- vacuum-separated ZrO₂ (011) slab containing 10 cation planes and constructed from the non-centrosymmetric orthorhombic structure (space group Pca2_1), bulk P ∥ c, clean slab: one-shot HSE06 on r²SCAN+rVV10 orbitals and geometries (remark: not checked against measurements) energy of the crystal that it was cut from relative to the bulk monoclinic (P21/c) phase 62.4 meV per cation
- a free-standing (101) film of 8 cation layers cut from polar orthorhombic (Pca21) Hf0.5Zr0.5O2, polar axis c, Hf and Zr in alternate planes, with 3 HCl taken up on each face per 37 Å² cell: r²SCAN+rVV10 (remark: not checked against measurements) energy of the crystal that it was cut from relative to the bulk monoclinic (P21/c) phase 38.7 meV per cation